DFT results

According to DFT (PBEsol), the (11-20) surface of GaAlAs2 in P3m1 (10.0 Å film) has a mean distance to the nearest neighbour of 2.441 Å, a distance between the film's outermost nuclei of 8.435 Å and a shortest distance between two atoms of 2.406 Å.
According to PBE+D3(BJ), a sheet of W3S4Se2 in Cm (2 layers) has a mean distance to the nearest neighbour of 2.435 Å, a height between the outermost atoms of 9.525 Å and a mean spacing of the layers of 6.219 Å.
At the DFT (PBEsol) level, a (111) film of Mg2Si (about 15 Å thick, with Be for the outermost Mg) shows a mean distance to the nearest neighbour of 2.682 Å, a height between the outermost atoms of 11.36 Å and a distance from a replaced site to the nearest atom of the rest of the film of 2.584 Å.
At the DFT (PBEsol) level, a film, in (001) orientation, of FeCo (about 8 Å thick ({110} on the underlying cubic axes), with Ru for the outermost Fe) shows a mean distance to the nearest neighbour of 2.386 Å, a height between the outermost atoms of 6.322 Å and a distance from a replaced site to the nearest atom of the rest of the film of 2.435 Å.
According to DFT (PBE), a (110) slab of orthorhombic Al$_{2}$NiPt in No. 47 (6.4 Å film) has a mean distance to the nearest neighbour of 2.527 Å, a distance between the film's outermost nuclei of 4.380 Å and a shortest distance between two atoms of 2.430 Å.
At the DFT (PBEsol) level, a 2D sheet of Pt$_{2}$Ta$_{2}$S$_{6}$TeSe shows a mean distance to the nearest neighbour of 2.427 Å, a height between the outermost atoms of 3.363 Å, a lattice constant a of 6.840 Å, a lattice constant b of 11.84 Å, a mean distance from Se to its 3 nearest neighbours of 2.592 Å and a mean distance from Te to its 3 nearest neighbours of 2.758 Å.
At the DFT (r2SCAN) level, a (100) slab of monoclinic Mg$_{2}$Ge$_{3}$O$_{8}$ in No. 12 (14.6 Å film) shows a mean distance to the nearest neighbour of 1.886 Å, a distance between the film's outermost nuclei of 12.74 Å and a shortest distance between two atoms of 1.849 Å.
According to PBE+D3(BJ), a 2D sheet of rhombohedral In$_{2}$TeSe in No. 160 (1 layer) has a mean distance to the nearest neighbour of 2.755 Å, a height between the outermost atoms of 5.491 Å and a lattice constant a of 4.173 Å.
According to DFT (PBE), a (100) slab of monoclinic Cu$_{2}$NiCo$_{3}$ in No. 12 (8.3 Å film) has a mean distance to the nearest neighbour of 2.452 Å, a distance between the film's outermost nuclei of 6.379 Å and a shortest distance between two atoms of 2.426 Å.
According to DFT (PBEsol), a (010) slab of wurtzite-derived MgGeN$_{2}$ (10.0 Å film) has a mean distance to the nearest neighbour of 1.879 Å, a distance between the film's outermost nuclei of 8.574 Å and a shortest distance between two atoms of 1.747 Å.
According to DFT (PBE), a (001) slab of monoclinic AlPO$_{4}$ in No. 4 (13.5 Å film) has a mean distance to the nearest neighbour of 1.584 Å, a distance between the film's outermost nuclei of 10.10 Å and a shortest distance between two atoms of 1.506 Å.
According to DFT (PBEsol), a (0001) slab of hcp Cd (15.9 Å film) has a mean distance to the nearest neighbour of 2.992 Å, a distance between the film's outermost nuclei of 13.27 Å and a shortest distance between two atoms of 2.992 Å.